Calculated properties

| Crystal | Symmetry | Case | Theory | Result |
|---|---|---|---|---|
| ordered ZnS₀.₇₅Te₀.₂₅(112̄0) surface | No. 160 | slab thickness = 9.8 Å | HSE | ionization potential 5.80 eV |
| ScO(112̄0) surface | No. 166 | slab thickness = 9.8 Å | N12 | computed band-gap energy 0.00 eV |